Within PBEsol, BaAlSiH (space group P3m1, No. 156) (under uniaxial strain of -1.6% in the [0001] direction) is found to have an avg. transverse strain εT of 0.270 %.
InGaN2 (space group R3m) (+1.5% uniaxial strain along [0001]) was studied in PBEsol, where its avg. transverse strain εT equals -0.348 %.
AlB2-type TiB2 (space group P6/mmm) (-1.2% uniaxial strain along [1-100]) was studied in PBEsol, where its avg. transverse strain εT equals 0.174 %.
Within PBEsol, D022 TiAl3 (under uniaxial strain of -1% in the [110] direction) is found to have an avg. transverse strain εT of 0.107 %.
Within PBEsol, rutile MgF2 (under uniaxial strain of -2% in the [001] direction) is found to have an avg. transverse strain εT of 0.563 %.
ScAl2N3 (space group I-4m2, No. 119) (under uniaxial strain of -1% in the [110] direction) was studied in PBEsol, where its avg. transverse strain εT equals 0.395 %.
Within PBEsol, Ti2CGe MAX phase (under uniaxial strain of +0.75% in the [0001] direction) is found to have an avg. transverse strain εT of -0.199 %.
Within PBEsol, silver subfluoride (Ag2F) (space group P-3m1, No. 164) (under uniaxial strain of -1% in the [1-100] direction) is found to have an avg. transverse strain εT of 0.351 %.
TiSiC2 (space group P3m1, No. 156) (under uniaxial strain of -1% in the [0001] direction) was studied in PBEsol, where its avg. transverse strain εT equals 0.287 %.
Within PBEsol, stishovite (SiO2) (space group P42/mnm) (+2% uniaxial strain along [110]) is found to have an avg. transverse strain εT of -0.178 %.
Within PBEsol, AlBP2 (space group R3m, No. 160) (under uniaxial strain of -1% in the [11-20] direction) is found to have an avg. transverse strain εT of 0.182 %.
Sn2GeSi (space group P-4m2, No. 115) (under uniaxial strain of +2% in the [001] direction) was studied in r2SCAN, where its avg. transverse strain εT equals -0.564 %.
Within PBEsol, ω-Ti (under uniaxial strain of -0.5% in the [1-100] direction) is found to have an avg. transverse strain εT of 0.132 %.
CuAu-ordered GaAlAs2 (under uniaxial strain of -2.4% in the [001] direction) was studied in PBEsol, where its avg. transverse strain εT equals 0.802 %.
Within PBEsol, GeC (space group R-3m, No. 166) (under uniaxial strain of -1.2% in the [0001] direction) is found to have an avg. transverse strain εT of 0.105 %.
Within r2SCAN, α-Mg3Sb2 (under uniaxial strain of -1% in the [11-20] direction) is found to have an avg. transverse strain εT of 0.334 %.